[PBE] Na2Ta2O3S3 (R3): harmonic average of the effective mass of holes over crystal directions = 0.776 mₑ
[r2SCAN] ordered SrHf0.5Ti0.5O3 (I4/m) (remark: doubtful): harmonic average of the effective mass of holes over crystal directions = 1.809 mₑ
[LDA] B3PSb2 (P3m1), -1% (0001) biaxial strain: harmonic average of the effective mass of holes over crystal directions = 0.246 mₑ
[PBEsol+D3] CaCdBr4 (C2/m) (remark: doubtful): harmonic average of the effective mass of holes over crystal directions = 1.273 mₑ
[vdW-DF-cx] MgSn5O6 (P4mm), (001) in-plane biaxial strain of +1.5%, no out-of-plane cell relaxation: harmonic average of the effective mass of holes over crystal directions = 1.734 mₑ
[PBE] PbMgSe2 (P3m1): harmonic average of the effective mass of holes over crystal directions = 0.579 mₑ
[r²SCAN+rVV10] BaPbHf2O6 (P4/mmm), at 2.5 GPa (remark: doubtful): harmonic average of the effective mass of holes over crystal directions = 1.575 mₑ
[TPSS] K3P (P6_3/mmc), +5.4% shear, axes [1-100] and [0001] (remark: doubtful): harmonic average of the effective mass of holes over crystal directions = 1.674 mₑ
[PBEsol] InHF2 (P4/mmm): harmonic average of the effective mass of holes over crystal directions = 0.586 mₑ
[PBEsol] ordered Cd0.2Zn0.8S (R3m), +4.5% shear, axes [0001] and [1-100]: harmonic average of the effective mass of holes over crystal directions = 0.515 mₑ, E_strained − E_unstrained = 3.108 meV/atom, shear stress τ = 1.089 GPa
[PBEsol] CsGeI2Br (Pmmm), (001) in-plane biaxial strain of +2%, no out-of-plane cell relaxation: harmonic average of the effective mass of holes over crystal directions = 0.350 mₑ, E_strained − E_unstrained = 4.459 meV/atom, ⟨σ∥⟩ (tension positive) = 0.946 GPa
[r²SCAN+rVV10] WMo3S4Se4 (P3m1), -2% biaxial strain in the (0001) plane: harmonic average of the effective mass of holes over crystal directions = 1.184 mₑ
[PBE] SnSb2Te4, 2D sheet: harmonic average of the effective mass of holes over crystal directions = 0.157 mₑ
[LDA+U] ordered Sr0.5Ca0.5ZrO3 (Imm2) (remark: doubtful): harmonic average of the effective mass of holes over crystal directions = 2.215 mₑ
[LDA] ordered In0.5Ga0.5S (P3m1): harmonic average of the effective mass of holes over crystal directions = 0.288 mₑ
[r²SCAN+D4] CaCd2ZnO4 (Amm2): harmonic average of the effective mass of holes over crystal directions = 0.579 mₑ
[PBE] BaPb2As2O8 (P1), -1% (010) biaxial strain: harmonic average of the effective mass of holes over crystal directions = 1.788 mₑ, E_strained − E_unstrained = 0.933 meV/atom, ⟨σ∥⟩ (tension positive) = -0.923 GPa
[PBE+D3(BJ)] ordered MoSSe0.5Te0.5 (P3m1), -2.4% (0001) biaxial strain: harmonic average of the effective mass of holes over crystal directions = 0.741 mₑ, E_strained − E_unstrained = 17.68 meV/atom, ⟨σ∥⟩ (tension positive) = -6.180 GPa
[PBEsol] Cd2MgSe3 (P3m1): harmonic average of the effective mass of holes over crystal directions = 0.243 mₑ
[PBE] TiO2 (Pnma), +0.75% shear, axes [100] and [010]: harmonic average of the effective mass of holes over crystal directions = 2.873 mₑ, E_strained − E_unstrained = 0.201 meV/atom, shear stress τ = 0.159 GPa; vs experiment: unstrained TiO2 (anatase, I41/amd): hole mass 0.8 m_e
[PBE] InGaO3 (Cm), uniaxially strained by +1% along [010] (remark: doubtful): harmonic average of the effective mass of holes over crystal directions = 4.629 mₑ
[LDA] ordered GaP0.5As0.5 (Cmm2): harmonic average of the effective mass of holes over crystal directions = 0.138 mₑ
[PBE] BaSrZrTiO6 (I-4) (remark: doubtful): harmonic average of the effective mass of holes over crystal directions = 1.399 mₑ
[revTPSS] RbCa4AsO3 (P-6m2), on the lattice of KCa4AsO3: harmonic average of the effective mass of holes over crystal directions = 2.195 mₑ